{"formula": "Pt3Au", "sg": "P-6m2", "xc": "DFT-HSE06", "remark": "doubtful: it includes the strain energy of another functional's geometry", "energy of formation [eV/atom]": 0.0}
{"formula": "BeZnS₂", "sg": "Pmn2₁, orthorhombic", "xc": "DFT-HSE06", "energy of formation [eV/atom]": -1.1}
{"formula": "Zr₂TiAg₃Zn₃In₃", "sg": "Cmm2, orthorhombic", "xc": "DFT-HSE06", "energy of formation [eV/atom]": -0.2}
{"formula": "Zr₂VAlN₂", "sg": "Imm2, orthorhombic", "xc": "DFT-PBEsol", "energy of formation [eV/atom]": -0.9}
{"formula": "InAl5P3Sb3", "sg": "P3m1", "xc": "LAK", "remark": "doubtful: it includes the strain energy of another functional's geometry", "energy of formation [eV/atom]": -0.3}
{"formula": "Ca2Pd3Ge", "sg": "R-3m", "xc": "DFT-PBEsol", "energy of formation [eV/atom]": -0.8}
{"formula": "Pt₃Ag₂", "sg": "P3̄m1, trigonal", "xc": "DFT (LDA)", "energy of formation [eV/atom]": 0.0}
{"formula": "CaCu₂O₃", "sg": "Pmmn, orthorhombic", "xc": "BEEF-vdW", "energy of formation [eV/atom]": -1.4}
{"formula": "Cu2FeSiSe4", "sg": "Fmm2", "xc": "DFT (LDA)", "remark": "doubtful: it includes the strain energy of another functional's geometry", "energy of formation [eV/atom]": -0.2}
{"formula": "Mg₃Zn₂Cu", "sg": "Cmmm, orthorhombic", "xc": "PET-OMat-S (machine-learned potential)", "energy of formation [eV/atom]": -0.1}
{"formula": "NbSi", "sg": "P2₁3, cubic", "xc": "OFR2", "remark": "doubtful: it includes the strain energy of another functional's geometry", "energy of formation [eV/atom]": -0.5}
{"formula": "HfGe₂TiO₈", "sg": "Imm2, orthorhombic", "xc": "DFT-PBEsol", "energy of formation [eV/atom]": -2.5}